Calculated properties

compound & space group & system & functional & remark & result \\
\hline
In₄AgNi₃ & P4/mmm & 33% unlike-species pairs, P4/mmm ordering & LAK & - & density of states within about 0.4 eV of the Fermi level 0.404 states/eV per atom \\
Nb₃Sr₂O₈ & C2/m & - & DFT (LDA) & doubtful: a missing or small moment may come from starting with too little spin, or none & density of states within about 0.4 eV of the Fermi level 0.313 states/eV per atom \\
AgTi & Imma & - & rev-vdW-DF2 & - & density of states within about 0.4 eV of the Fermi level 1.427 states/eV per atom; spin polarisation near the Fermi level -0.49 %; largest spin moment on one atom 0.356 μB \\
Sn₂CaBa₃O₉ & P-3m1 & - & vdW-DF2 & - & density of states within about 0.4 eV of the Fermi level 0.902 states/eV per atom \\
Co₂Nb & P6₃/mmc & - & HISS & - & density of states within about 0.4 eV of the Fermi level 0.374 states/eV per atom; spin polarisation near the Fermi level 11.45 %; largest spin moment on one atom 2.095 μB \\
PtNiTa & C2/m & pressure: 3 GPa & BLYP & doubtful: the average over energy may be far from the value at the Fermi level itself, and can even change the other way & density of states within about 0.4 eV of the Fermi level 0.495 states/eV per atom \\
Cu8GaGe2 & Immm & on the lattice of Ni8GaGe2 & hybrid DFT (HSE06) & - & density of states within about 0.4 eV of the Fermi level 0.204 states/eV per atom \\
In₂Rh₈TiHf₅ & P2/m & (100) biaxial strain, ε = +1.2% & hybrid DFT (HSE06) & - & density of states within about 0.4 eV of the Fermi level 0.477 states/eV per atom \\
Zr₂HfS₂Te₃Se & Cm & 38% unlike-species pairs, Cm ordering & r2SCAN+D3(BJ) & - & density of states within about 0.4 eV of the Fermi level 0.197 states/eV per atom; energy relative to the Cm order with 44% unlike pairs -8.724 meV/atom \\
Sn₂In₃Ag₃Cu₄ & R3m & - & DFT (LDA) & - & density of states within about 0.4 eV of the Fermi level 0.332 states/eV per atom \\
Zn₆RuIrLa₈ & Cmmm & pressure: 2 GPa & DFT-PBEsol & - & density of states within about 0.4 eV of the Fermi level 0.771 states/eV per atom \\
Nb4WCr3N4 & Amm2 & -0.5% uniaxial strain along [100] & DFT-PBEsol & - & density of states within about 0.4 eV of the Fermi level 0.373 states/eV per atom; energy relative to the unstrained cell 0.440 meV/atom; uniaxial stress, positive in tension -2.311 GPa \\